First-principles data

TaPd<sub>2</sub> in Immm / DFT-PBEsol (remark: not checked against measurements) / G/A (ballistic) across (111): 0.935 ×10¹⁵ S/m² / mean ballistic G/A, averaged over all planes: 0.820 ×10¹⁵ S/m²
V-phase Sc<sub>2</sub>AlSi<sub>2</sub>, r2SCAN structure / LAK / G/A (ballistic) across (001): 0.361 ×10¹⁵ S/m² / G/A (ballistic) across (100): 0.340 ×10¹⁵ S/m² / G/A (ballistic) across (110): 0.317 ×10¹⁵ S/m² / G/A (ballistic) across (101): 0.346 ×10¹⁵ S/m² / G/A (ballistic) across (111): 0.342 ×10¹⁵ S/m²
Ni2TaAl in Fm-3m, r2SCAN structure / DFT-PBEsol (remark: the lattice has imaginary phonons at 295 K in one or more functionals) / G/A (ballistic) across (001): 0.587 ×10¹⁵ S/m² / G/A (ballistic) across (110): 0.622 ×10¹⁵ S/m² / G/A (ballistic) across (111): 0.652 ×10¹⁵ S/m²
Cu2TiAl in Fm-3m / r2SCAN + spin-orbit coupling (remark: not checked against measurements) / G/A (ballistic) across (001): 0.604 ×10¹⁵ S/m² / G/A (ballistic) across (110): 0.646 ×10¹⁵ S/m² / G/A (ballistic) across (111): 0.691 ×10¹⁵ S/m² / mean ballistic G/A, averaged over all planes: 0.654 ×10¹⁵ S/m²
YNiIn<sub>2</sub> in Cmcm, r2SCAN structure, axes a < c < b / r2SCAN + spin-orbit coupling / G/A (ballistic) across (001): 0.307 ×10¹⁵ S/m² / G/A (ballistic) across (100): 0.462 ×10¹⁵ S/m² / G/A (ballistic) across (010): 0.320 ×10¹⁵ S/m² / G/A (ballistic) across (110): 0.450 ×10¹⁵ S/m² / G/A (ballistic) across (101): 0.431 ×10¹⁵ S/m² / G/A (ballistic) across (011): 0.345 ×10¹⁵ S/m²
HfPdGa in P-62c, r2SCAN structure / r2SCAN + spin-orbit coupling / G/A (ballistic) across (0001): 0.300 ×10¹⁵ S/m² / G/A (ballistic) across (10-10): 0.0996 ×10¹⁵ S/m² / G/A (ballistic) across (11-20): 0.102 ×10¹⁵ S/m² / G/A (ballistic) across (10-11): 0.214 ×10¹⁵ S/m²
CaAu<sub>2</sub> in Imma, r2SCAN structure, axes a < b < c / DFT-HSE06 / G/A (ballistic) across (111): 0.525 ×10¹⁵ S/m²
CaAg in Cmcm, r2SCAN structure, axes a < c < b / LAK / G/A (ballistic) across (111): 0.594 ×10¹⁵ S/m²